HfZrSr₂O₆ (space group P4/mmm, #123), constrained to the Ba₂ZrHfO₆ lattice by HSE06@PBE => theoretical band gap 5.2 eV